Calculated properties

At the DFT (r2SCAN) level, TiMo3 (P21/m, monoclinic) shows a lattice constant a of 5.276 Å, a b-axis lattice constant of 4.443 Å, a cell parameter along the c axis of 5.419 Å, a calculated density of 8.897 g/cm^3, an average distance from each atom to its closest neighbor of 2.687 Å and a conventional unit cell angle β of 99.42 deg.

According to DFT-PBEsol, a Pb4CdSTe4(11-20) slab (R-3m, rhombohedral) (film 6.6 angstroms in thickness) has an EA of 4.37 eV.

According to DFT (LDA), a LaSnO(100) slab (P4/nmm, tetragonal) (film 8.1 angstroms in thickness) has a near-Fermi-level density of states (DOS, window half-width ≈ 0.2 eV) of 0.236 states/eV per atom.

At the hybrid DFT (HSE06) level, a neutral Al vacancy (10-fold site) in Y3Co2Al9 (Immm) (28-atom cell) shows a near-Fermi-level density of states (DOS, window half-width ≈ 0.4 eV) of 0.326 states/eV per atom.

At the DFT-PBEsol level, In3Se3S (R-3m, rhombohedral) shows a bulk modulus B0 of 54 GPa.

At the DFT (r2SCAN) level, FeNi2B2 (C2/m) shows a magnetic moment per atom of 0.47 Bohr magnetons per atom.

According to r²SCAN+rVV10, VCrRh10 (Cm, monoclinic) has a near-Fermi-level density of states (DOS, window half-width ≈ 0.4 eV) of 1.091 states/eV per atom and an E_mix (ref. CrRh5 and VRh5, both P-62m) of -2.439 meV/atom.

According to MACE-MPA-0 (machine-learned potential), ScHfZrTi5 (Amm2, orthorhombic) has a cell volume per atom of 19.2 A^3/atom.

According to DFT-PBEsol, ordered RuGe0.125Si0.875 (P4/mmm, tetragonal) has an enthalpy of formation of -0.66 eV atom⁻¹.

At the DFT-PBEsol level, a rutile molybdenum dioxide(110) slab (film 10.4 angstroms in thickness) shows a γ_surf of 1.63 J m⁻².

According to DFT-PBEsol, an ordered Si0.5Sn0.5(110) slab (P4322, tetragonal) (hydrogen-terminated film, 8.5 Å thick) has an ionization potential of 4.58 eV.

According to DFT-PBEsol, a neutral Co vacancy defect (4-fold site) in Zr4Co7Ge6 (Im-3m, cubic) (supercell of 34 atoms) has a near-Fermi-level density of states (DOS, window half-width ≈ 0.4 eV) of 0.583 states/eV per atom.

At the mBEEF level, the (10-10) surface of LaScPd2Ga2 (P-3m1) (7.7 Å film) shows a near-Fermi-level density of states (DOS, window half-width ≈ 0.2 eV) of 0.803 states/eV per atom.

At the DFT-PBEsol level, an In atom occupying a Zn lattice site (next to 4 Al, 4 Ta and 4 Zn) in Ta2Zn3Al3 (Pmmm, orthorhombic) (substitution level 1/12) shows a substitution energy of 1.04 eV.

At the v2-sregTM level, a neutral Al-on-Ag antisite in TiAgAl2 (I-4m2, tetragonal) (supercell of 36 atoms) shows a near-Fermi-level density of states (DOS, window half-width ≈ 0.4 eV) of 0.767 states/eV per atom.

At the DFT-PBEsol level, a neutral Y-on-Tl antisite (site 1 of 2) in AcYTl2Se4 (P2/m, monoclinic) (32-atom simulation cell, with respect to the elemental phases) shows a defect formation enthalpy ΔHf of -1.15 eV.

According to r²SCAN+rVV10, a Ru atom occupying an Ir lattice site in V6IrNi (Pm-3, cubic) (substitution level 1/4) has a near-Fermi-level density of states (DOS, window half-width ≈ 0.4 eV) of 0.921 states/eV per atom.

At the WC level, the (100) surface of PdAgO2 (C2/m) (17.2 Å film) (remark: doubtful: the gap is so narrow that the bands may be crossed or inverted) shows a calculated energy gap of 0.10 eV.

According to hybrid DFT (HSE06), a neutral Cs vacancy defect in CsGdS2 (R-3m, rhombohedral) (28-atom simulation cell, with respect to the elemental phases) (remark: doubtful: it includes the strain energy of another functional's geometry) has a defect formation enthalpy ΔHf of 3.39 eV.

At the r²SCAN+rVV10 level, MnVSb2O8 (Cmmm) shows a magnetic moment per atom of 0.50 Bohr magnetons per atom.

According to vdW-DF-cx, a neutral F self-interstitial in TlFeF6 (R-3, rhombohedral) (32-atom simulation cell, with respect to the elemental phases) (remark: doubtful: it includes the strain energy of another functional's geometry) has a defect formation enthalpy ΔHf of -0.08 eV.

At the TPSS level, a La atom occupying an Y lattice site in Mg3Y3Pt2Al (P31m, trigonal) (substitution level 1/9) shows a near-Fermi-level density of states (DOS, window half-width ≈ 0.4 eV) of 0.680 states/eV per atom.

According to PBEsol+DMFT, a (001) slab of Mn3P (about 9 Å thick, with chromium in place of the outermost manganese) has a calculated energy gap of 0.00 eV.

At the DFT (LDA) level, Cs4IrS3O (P1) (remark: not the ground state; doubtful: it includes the strain energy of another functional's geometry) shows an E_mix (ref. Cs4IrO4 and Cs4IrS4, both C2/m) of 20.55 meV/atom.

At the hybrid DFT (HSE06) level, an As atom occupying a Te lattice site (next to 3 Cd and 1 Hg) in ordered Mg0.2Cd0.2Hg0.6Te (Cm, monoclinic) (substitution level 1/15) shows a substitution energy of 1.67 eV.

At the SevenNet-l3i5 (machine-learned potential) level, the (010) surface of HfZrBi (Pnma) (7.8 Å film) shows a γ_surf of 1.09 J m⁻².

At the r²SCAN+D3(BJ) level, SnPt2STe5 (Cm, monoclinic) shows a calculated density of 8.340 g/cm^3, an average distance from each atom to its closest neighbor of 2.642 Å, a lattice constant a of 20.70 Å, a b-axis lattice constant of 3.999 Å, a cell parameter along the c axis of 5.671 Å and a conventional unit cell angle β of 90.27 deg.

According to OFR2, substitutional Ge in fcc copper (substitution level 1/27) has a near-Fermi-level density of states (DOS, window half-width ≈ 0.4 eV) of 0.316 states/eV per atom.

According to hybrid DFT (HSE06), a Ru atom occupying a Rh lattice site in Heusler Rh2CuSn (substitution level 1/16) has a substitution energy of 1.25 eV.

According to DFT (r2SCAN), a neutral Sc-on-Mg antisite in MgSc2Ru4Al (P4/mmm, tetragonal) (32-atom simulation cell, with respect to the elemental phases) has a defect formation enthalpy ΔHf of -1.68 eV.

According to DFT (LDA), an ordered Mg0.25Zn0.75O(010) slab (P21/m, monoclinic) (film 4.5 angstroms in thickness) (remark: doubtful: it includes the strain energy of another functional's geometry) has a γ_surf of 2.44 J m⁻².

According to optB88-vdW, CuPd7Ag10 (P1, triclinic) (distant dopant pair) has a near-Fermi-level density of states (DOS, window half-width ≈ 0.4 eV) of 0.372 states/eV per atom.